Calculated properties

Q: What does DFT (r2SCAN) give for a Zn atom (bonded to 5 O; 2.72 Å from the defect) at interstitial H (charge -1; as H on metal; nearest metals Zn at 1.7 Å, Zn at 1.9 Å, Zn at 2.1 Å, Ga at 2.7 Å and Zn at 2.7 Å) in amorphous InGaZnO4 of low density (5.53 g/cm³) (remark: such values missed their lab check; a learned potential made the glass; usually not the lowest form at this charge)?
A: The C_Q (e²qQ/h) of ⁶⁷Zn is -20.4 MHz and the asymmetry parameter η of the electric field gradient tensor is 0.81.